Formula & Space group & Case & Theory & Work function Φ [eV] \\
\hline
In$_3$Mg$_2$Zr & P4/mmm, No. 123 & (110) slab & r2SCAN & 3.92 \\
Ba$_3$LaO$_4$ & R$\bar{3}$m, No. 166 & (01$\bar{1}$5) slab & r2SCAN+rVV10 & 2.68 \\